First-principles data

compound & space group & case & method & result \\
\hline
ordered In$_{0.8}$Ga$_{0.2}$Sb & R3m, No. 160 & - & PBEsol & ΔH$_{f}$ -0.07 eV/atom \\
Ti$_{2}$W & I4/mmm, No. 139 & -3% biaxial strain in the (001) plane & r²SCAN & cell volume per atom 16.2 Å3/atom \\